DFT results

Q: What does MACE-MPA-0 (machine-learned potential) give for AgCuGa$_{2}$O$_{4}$ [No. 187]?
A: The bulk modulus is 134 GPa.